With r2SCAN+rVV10, we obtain for W_Mo in free-standing monolayer 2H-MoS2 under 4% biaxial tensile strain a ground-state charge for electron chemical potential at midgap of 0.00 e.
Calculations on a W-site Nb next to a Se-site O in an unsupported 2H-WSe2 monolayer with r2SCAN+rVV10 yield a ground-state charge for electron chemical potential at midgap of -1 e.